{"compound": "tau1-Al3Fe3Si2", "method": "DFT (r2SCAN)", "magnetic moment per atom [μ_B/atom]": 0.0}
{"compound": "PbAgLu", "space_group": "No. 189", "method": "DFT (r2SCAN)", "bulk modulus K [GPa]": 77}
{"compound": "Al36FeTi36Zr35", "space_group": "No. 166", "method": "DFT (r2SCAN)", "remark": "the magnetic order is undecided", "largest atomic magnetic moment [Bohr magnetons]": 3.03, "magnetic polarization J [T]": 0.01, "absolute DOS spin polarization at E_F [%]": 0.00}
{"compound": "NiO", "space_group": "Fm-3m", "system": "(100) surface", "method": "r2SCAN+U", "γ_surf [J/m^2]": 1.1}
{"compound": "Zn8Cu15TlGe8S32 (112)", "space_group": "No. 81", "method": "DFT (r2SCAN)", "remark": "may be polar", "γ_surf [J/m^2]": 0.5}
{"compound": "strontium azide", "space_group": "No. 70", "method": "DFT (r2SCAN)", "shear modulus of elasticity [GPa]": 19, "elastic modulus [GPa]": 50}
{"compound": "TiErO3Br", "space_group": "No. 12", "method": "DFT (r2SCAN)", "remark": "4f moments left out", "magnetic moment per atom [μ_B/atom]": 0.0}
{"compound": "Ga2Pd6Gd3", "space_group": "No. 229", "method": "DFT (r2SCAN)", "cell volume per atom [Å3/atom]": 19}